Computed values

| Formula | Space group | System | Functional | Remark | Substitution energy [eV] |
|---|---|---|---|---|---|
| In₃Hf₁₀Sb₃ | P6̄2m | Sn_In defect, 1-in-6 replacement | PET-OMat-S (machine-learned potential) | - | -0.60 |
| Ni₂La₂GeSi | P4mm | Zn_Si defect, 1-in-4 replacement | r2SCAN meta-GGA | - | 1.09 |
| AgPdCa₄ | P4/mcc | Zn_Pd defect, 1-in-4 replacement | HSE06 hybrid DFT | - | 1.34 |
| Al₃Cu₂RhHf₃ | P31m | Ag_Rh defect, 1-in-6 replacement | DFT (PBEsol) | - | 1.83 |
| LaCoGa6 | P4/mmm | Ge substituting for Ga (next to 2 Co and 3 Ga), 1 in 24 | DFT (PBEsol) | - | 0.14 |
| AgTeO₃ | P2₁/m | Cd_Ag defect (6-fold site), 1-in-8 replacement | r2SCAN meta-GGA | - | -0.82 |
| Ga₂V₃C | P4₁32 | Al_Ga defect, 1-in-8 replacement | r2SCAN+rVV10+SOC | - | -0.09 |
| GaIn₅P₅As | P3m1 | C_P defect (site 4 of 5), 1-in-20 replacement | optPBE-vdW | doubtful: it includes the strain energy of another functional's geometry | 2.94 |
| B2 AlPd | Pm3̄m | Li_Al defect, 1-in-16 replacement | DFT (PBEsol) | doubtful | 0.03 |
| HfTeSe₄ | - | Br_Se defect (next to 2 Hf and 1 Te) in a sheet, 1-in-24 replacement | r2SCAN meta-GGA | doubtful | 0.10 |
| Pd₂RuTa | P4/mmm | Zr_Ta defect, 1-in-8 replacement | r2SCAN meta-GGA | - | -0.81 |
| InSb-IV | Cmcm | Li substituting for In (site 1 of 2), 1 in 12 | r2SCAN meta-GGA | doubtful: it includes the strain energy of another functional's geometry | -0.36 |
| AlInCaF₆ | P312 | La_Ca defect, 1-in-6 replacement | HSE06 hybrid DFT | - | 1.29 |
| V₂Se | P4/nmm | I_Se defect, 1-in-8 replacement | r2SCAN+D3(BJ) | - | 1.67 |
| Cu2GeS3 | Imm2 | N substituting for S (next to 3 Cu and 1 Ge), 1 in 15 | HSE06 hybrid DFT | - | 2.57 |
| InScO₃ | R3 | Cd_In defect (site 1 of 2), 1-in-8 replacement | r2SCAN meta-GGA | - | 3.42 |